rev-vdW-DF2 predicts that monoclinic Y6SiC2I6 [C2/m, no. 12] has a mixing enthalpy with respect to R-3m Y2CI2 and R-3m Y2SiI2 of 23.73 meV atom⁻¹.